413 MAX phase Ti4AlN3 was studied in DFT-r2SCAN, where its energy given off on taking up solid Ni equals 0.75 eV per Ni atom and its mass that the first step takes up as Ni equals 17.5 %.